Calculated properties

At the r2SCAN on HSE06 geometries level, Zr on La's site in hexagonal La2O3 [P-3m1] (charge 0, spin 1/2, about Cs symmetry, nucleus: La with 7 O at 2.36 to 2.69 Å, 4.02 Å from the atom with the most spin, mean of 2 alike) (remark: hardly checked against measurements for such a metal; this charge is never the stable one; the isotropic part lacks core polarization) shows a ¹³⁹La isotropic hyperfine coupling constant of 12.0 MHz and an anisotropic ¹³⁹La hyperfine coupling constant b (A∥ = a + 2b) of 0.62 MHz.